Within PET-OMat-S (machine-learned potential), the (010) surface of Cu2HgSiSeTe3 [Cm] (12.8 Å film) (remark: doubtful: the cells may differ in a second way, such as a distortion that only some of them made, so their differences needn't come from the stated change) is found to have a surface energy of 0.38 J/m2.
Within HSE06, neutral V_P (site 4 of 4) in AlGa₃N₂P₂ [No. 1] (calculated in a cell of 32 atoms) is found to have a calculated gap between filled and empty levels of 0.000 eV.
Within Hartree-Fock, P substituting for S (2-fold site) in PtGeS2Se [C2/m] (8.33% P) is found to have a net spin moment of the cell of 1 μB and a largest spin moment on one atom of 0.421 μB.
Within HSE06, Ti₆C₃O₂ [No. 12] is found to have a calculated band gap of 0.00 eV.